compound, space group, functional, result
Ba2ZnP6O28, #15, DFT-r2SCAN, mean atoms-in-molecules (AIM) basin volume for Ba 25.0 Å^3; mean atoms-in-molecules (AIM) basin volume for Zn 12.2 Å^3; mean atoms-in-molecules (AIM) basin volume for P 3.0 Å^3; mean atoms-in-molecules (AIM) basin volume for O 16.9 Å^3
K3SbS4, #217, r²SCAN+rVV10, ΔE(VB1–VB2) 0.00 eV
Ta4In, C2/m, DFT-r2SCAN, real part ε_1 of the complex permittivity for 633 nm light 1.9; Im(ε) at 633 nm 24
AgPt3Ni2, #164, DFT-r2SCAN, average Bader charge of Ni 0.44 e; average Bader charge of Pt -0.35 e; average Bader charge of Ag 0.16 e
CdCa2Sb2, #62, r²SCAN+rVV10, electron effective mass 0.33 m₀
NpBaKO4, #107, r²SCAN+U, energy above the hull (EAH) 0.0 meV per atom; mass per unit volume 6.20 g/cc
Al7Ga2Mo2, #12, DFT-r2SCAN, V_zz(Mo) 4.33 ×10²¹ V/m²; asymmetry parameter of the electric field gradient at Mo 0.60; magnitude of C_Q(Mo) 2.30 MHz; highest ν_NQR(Mo) 0.651 MHz; V_zz(Ga) 9.15 ×10²¹ V/m²; asymmetry parameter of the electric field gradient at Ga 0.12
CaMg3Ni8, R3m, DFT-r2SCAN, magnetisation μ_0M 0.18 T; spin polarisation P(E_F) -41 %
C4H12CaO10, #2, r²SCAN+rVV10, density of states effective mass for electrons 5.5 m₀; effective density of states in the conduction band at room temperature 3.3e+20 cm^-3; energy separation to the next conduction band 0.01 eV; hole effective mass m_p* 5.7 m₀; effective hole mass for density of states calculations 7.0 m₀; N_v at room temperature 4.6e+20 cm^-3
PdZr6P2, #189, DFT-r2SCAN, CIE L* 80; CIELAB a* -1; b* (CIELAB color) 5; colour coordinate C* (CIELAB) 5
C12H8AgF3N2O4S, P-1, r²SCAN+rVV10, V_zz(Ag) -18.3 ×10²¹ V/m²; asymmetry parameter of the electric field gradient at Ag 0.19; V_zz(S) 2.79 ×10²¹ V/m²; asymmetry parameter of the electric field gradient at S 0.15; magnitude of C_Q(S) 4.69 MHz; highest ν_NQR(S) 2.35 MHz
Cr6AlSi, Pm-3, DFT-r2SCAN, magnetic moment per atom 0.00 μB per atom
C34H22N6O14Zn4, #2, r²SCAN+rVV10, incompressibility 39 GPa
TiSi2, Pnma, DFT-r2SCAN, mean atoms-in-molecules (AIM) basin volume for Ti 10.0 Å^3; mean atoms-in-molecules (AIM) basin volume for Si 16.7 Å^3
TiSrSb2, #166, DFT-HSE06, calculated E_g 0.00 eV
MnMgNaBr5, #15, r²SCAN+U+rVV10, calculated smallest direct gap 4.13 eV
TcEu3O6, #148, DFT-r2SCAN, number of 2p electrons per oxygen atom in filled states 4.8; barycentre of the filled part of the O 2p band referenced to the Fermi energy -3.98 eV
SnGa3Zn4Sr2, #115, DFT-r2SCAN, V/N 21.1 Å³/atom
C16H32O4, P-1, DFT-HSE06, calculated E_g 6.48 eV
InMg5Ba6, #71, DFT-r2SCAN, imaginary part of the interband dielectric function at 3 eV 6.4; imaginary part of the interband dielectric function at 5 eV 2.2
Zn6PtPd5, #71, DFT-r2SCAN, unscreened Drude plasma energy 6.61 eV; smallest principal value of unscreened ħω_p 5.43 eV; −ε_1/ε_2 at 633 nm 0.74; α_s (opaque sample) 30 %; visible light transmittance of a 10 nm film 40 %; width of the energy range where the principal components of Re ε differ in sign 0.00 eV
YTl4Cl7, #12, r²SCAN+rVV10, V_zz(Y) 5.64 ×10²¹ V/m²; asymmetry parameter of the electric field gradient at Y 0.57
C22H18CuLu2N2O18, P-1, r²SCAN+rVV10, pressure derivative of the band gap -11.3 meV/GPa; calculated ∂E_g/∂(ln V) 0.23 eV; calculated volume deformation potential of the minimum direct band gap 1.45 eV; bulk modulus 20.0 GPa
BiRh2BaSb, #11, DFT-r2SCAN, resistivity–mean free path product along the worst axis 55.5 ×10⁻¹⁶ Ω m²
Zn12Cr, #139, DFT-r2SCAN, number of 3d electrons per chromium atom in filled states 5.2; barycentre of the filled part of the Cr 3d band referenced to the Fermi energy -1.86 eV; number of 3d electrons per zinc atom in filled states 10; barycentre of the filled part of the Zn 3d band referenced to the Fermi energy -8.13 eV
AuSrBaI, #160, r²SCAN+rVV10, in-plane (ab) hole effective mass 0.15 m₀; effective mass of holes in the c direction 2.3 m₀
CoFe3, #123, DFT-r2SCAN, mean atoms-in-molecules (AIM) basin volume for Fe 11.3 Å^3; mean atoms-in-molecules (AIM) basin volume for Co 12.0 Å^3
CoScB4, #55, DFT-r2SCAN, resistivity–mean free path product along the worst axis 21.5 ×10⁻¹⁶ Ω m²
InAuNi2, #119, DFT-r2SCAN, enthalpy of formation -0.03 eV atom⁻¹
C9H8N4, #86, r²SCAN+rVV10, ab-plane effective electron mass 1.8 m₀; electron effective mass along c 3.7 m₀
AuCa6Sr2, #225, DFT-r2SCAN, magnetisation μ_0M 0.017 T; spin polarisation P(E_F) -27 %
Au6Cu5Pd, #71, DFT-r2SCAN, enthalpy of formation -0.07 eV atom⁻¹